{"formula": "LaNi2P2", "sg": "I4/mmm", "case": "no spin", "xc": "r2SCAN", "crystallographic density D_x [g/cm3]": 6.60, "cohesive energy [eV per atom]": 5.06, "DOS at E_F [per eV per atom]": 0.61}